Simulation summary

## amorphous InGaZnO₄ surface at a coverage of 6.9 OH per nm², Zr atom (in C7H12NOZr; bonded to O, N and 5 C, and to 2 O of the surface) of the adsorbed product of the step O-Zr(C5H5)(NMe2)2* + H2O → O-Zr(C5H5)(NMe2)(OH)* + HNMe2 (earlier: ZrCp(NMe2)3 binds at O-H and loses NMe2 as HNMe2), surface coverage 0.86 nm⁻²
r²SCAN+rVV10 results
remark: one small patch, and a learned potential made the glass; the surface is metastable, as it has a lower form; the product may have lower forms
bond length d(Zr-O): 1.98 Å
bond length d(Zr-N): 2.40 Å
length of the shortest zirconium–carbon bond: 2.56 Å
longest Zr–C bond length: 2.59 Å
length of the shortest bond from zirconium to surface oxygen: 2.08 Å
maximum Zr–O bond distance to the substrate: 2.11 Å